First-principles data

Formula	Space group	System	Method	Remark	Result
rutile SnO2	P42/mnm	Ni on Sn's site, neutral, 1e20 defects/cm³	PBEsol (partly with r²SCAN force constants) + T-matrix and Boltzmann transport	the same calculation in r2SCAN missed its lab check	lattice thermal conductivity at 300 K (perpendicular to c) 27.8 W/(m K); lattice thermal conductivity at 300 K (along c) 38.6 W/(m K)
diamond-cubic Ge	Fd-3m	Cr on Ge's site, charge -1, 3 unpaired electrons, no free-carrier scattering	r²SCAN + T-matrix and Boltzmann transport	this method missed its lab check on dopants that give free carriers; leaves out scattering by the defect's spin or reorientation	lattice thermal conductivity at 300 K (1e17 defects/cm³) 59.5 W/(m K); lattice thermal conductivity at 300 K (1e18 defects/cm³) 55.4 W/(m K); lattice thermal conductivity at 300 K (1e19 defects/cm³) 43.1 W/(m K); lattice thermal conductivity at 300 K (1e20 defects/cm³) 22.7 W/(m K); lattice thermal conductivity at 300 K (1e21 defects/cm³) 7.78 W/(m K)
MgO (magnesium monoxide)	-	Rh_Mg, [defect] = 1×10²⁰ cm⁻³, q = +1, ignoring scattering from mobile carriers	r²SCAN + T-matrix and Boltzmann transport	this method missed its lab check on dopants that give free carriers; the defect's scattering is probably a little low	lattice thermal conductivity at 300 K (free paths limited by boundaries to 20 nm) 17.0 W/(m K); lattice thermal conductivity at 300 K (free paths limited by boundaries to 100 nm) 26.0 W/(m K); lattice thermal conductivity at 300 K (free paths limited by boundaries to 1000 nm) 34.1 W/(m K)
4H-carborundum	-	Er-on-C substitution, 4H phase, Er displaced from the quasi-cubic C site into an interstitial-vacancy-like geometry, +3 charge state, without phonon-electron scattering, isotropic average	r²SCAN + T-matrix and Boltzmann transport	this method missed its lab check on dopants that give free carriers; the defect's scattering is probably a little low; rough, as it's largely extrapolated to long waves	lattice thermal conductivity at 300 K (1e21 defects/cm³) 28.6 W/(m K)
Si (elemental silicon)	-	Co_Si, [defect] = 1×10²⁰ cm⁻³, q = -1, ignoring scattering from mobile carriers	r²SCAN + T-matrix and Boltzmann transport	this method missed its lab check on dopants that give free carriers; rough, as its electronic state depends on the k-points; its structure depends on the supercell's size	lattice thermal conductivity at 300 K (with only the defect's mass change) 120 W/(m K); lattice thermal conductivity at 300 K (with only the defect's force-constant change) 61.7 W/(m K)
ZnInGaO4	R3m	Er on Ga's site, ordered model, neutral, 1e20 defects/cm³, averaged over directions	r²SCAN + T-matrix and Boltzmann transport	this method missed its lab check; the real, disordered material conducts heat much less well	lattice thermal conductivity at 300 K (with only the defect's mass change) 22.1 W/(m K); lattice thermal conductivity at 300 K (with only the defect's force-constant change) 23.1 W/(m K)
beta-Si3N4	P63/m	interstitial H, charge +1, no free-carrier scattering, 1e20 defects/cm³	r²SCAN + T-matrix and Boltzmann transport	this method missed its lab check on dopants that give free carriers; the defect's scattering is probably a little low; this method makes the pure crystal's conductivity far too high	lattice thermal conductivity at 300 K (perpendicular to c) 127 W/(m K); lattice thermal conductivity at 300 K (along c) 278 W/(m K)
zinc-blende InAs	F-43m	B on In's site, neutral	PBEsol (partly with r²SCAN force constants) + T-matrix and Boltzmann transport	the same calculation in r2SCAN missed its lab check; the host's gap nearly or wholly closes in this functional	lattice thermal conductivity at 300 K (1e17 defects/cm³) 20.8 W/(m K); lattice thermal conductivity at 300 K (1e18 defects/cm³) 20.6 W/(m K); lattice thermal conductivity at 300 K (1e19 defects/cm³) 19.2 W/(m K); lattice thermal conductivity at 300 K (1e20 defects/cm³) 13.2 W/(m K); lattice thermal conductivity at 300 K (1e21 defects/cm³) 5.95 W/(m K)
cubic BAs	F-43m	Ni on B's site, charge -1, 2 unpaired electrons, no free-carrier scattering	HSE06 (partly with r²SCAN force constants) + T-matrix and Boltzmann transport	the same calculation in r2SCAN missed its lab check on dopants that give free carriers; leaves out scattering by the defect's spin or reorientation; from a small supercell, whose images affect the defect strongly; rough, as an atom is too loosely held to be harmonic	lattice thermal conductivity at 300 K (1e17 defects/cm³) 1570 W/(m K); lattice thermal conductivity at 300 K (1e18 defects/cm³) 1240 W/(m K); lattice thermal conductivity at 300 K (1e19 defects/cm³) 459 W/(m K); lattice thermal conductivity at 300 K (1e20 defects/cm³) 77.6 W/(m K)
zinc-blende GeSi	F-43m	Mn on Ge's site, ordered model, neutral, 3 unpaired electrons, 1e20 defects/cm³	PBEsol (partly with r²SCAN force constants) + T-matrix and Boltzmann transport	the same calculation in r2SCAN missed its lab check; leaves out scattering by the defect's spin or reorientation; rough, as its electronic state depends on the k-points; the real, disordered material conducts heat much less well	lattice thermal conductivity at 300 K (with only the defect's mass change) 101 W/(m K); lattice thermal conductivity at 300 K (with only the defect's force-constant change) 24.9 W/(m K)
GaAs (gallium monoarsenide)	-	Cl_As, charge state 0, optimized geometry with off-center Cl, 1E20 defects/cc	HSE06 (partly with r²SCAN force constants) + T-matrix and Boltzmann transport	the same calculation in r2SCAN missed its lab check; rough, as an atom is too loosely held to be harmonic	lattice thermal conductivity at 300 K (with only the defect's mass change) 42.3 W/(m K); lattice thermal conductivity at 300 K (with only the defect's force-constant change) 13.2 W/(m K)
β-gallium sesquioxide	#12	S_O, neutral defect on the three-coordinate oxygen site adjoining two Ga-centered octahedra, averaged over crystal directions	PBEsol (partly with r²SCAN force constants) + T-matrix and Boltzmann transport	the same calculation in r2SCAN missed its lab check	lattice thermal conductivity at 300 K (1e17 defects/cm³) 17.0 W/(m K); lattice thermal conductivity at 300 K (1e18 defects/cm³) 17.0 W/(m K); lattice thermal conductivity at 300 K (1e19 defects/cm³) 16.8 W/(m K); lattice thermal conductivity at 300 K (1e20 defects/cm³) 15.8 W/(m K); lattice thermal conductivity at 300 K (1e21 defects/cm³) 11.5 W/(m K)